Calculated properties

When V_O + 2 F near the a-HfO$_{2}$/a-InGa$_{3}$Zn$_{2}$O$_{8}$ interface (2.5 Å into the amorphous InGa3Zn2O8 from interface 1) is calculated with HISS (remark: one site in one model; shallow levels aren't counted), the charge state stable throughout the band gap of amorphous InGa$_{3}$Zn$_{2}$O$_{8}$ is 0.00 e.
We ran HISS on near-interfacial V_O in an amorphous Al$_{2}$O$_{3}$/InGa$_{3}$Zn$_{2}$O$_{8}$ bilayer, both layers amorphous (0.8 Å into the amorphous InGa3Zn2O8 from interface 2) (remark: one site in one model; shallow levels aren't counted; a lower structure may be missing) and found that its charge state stable throughout the band gap of amorphous InGa$_{3}$Zn$_{2}$O$_{8}$ is 2 e.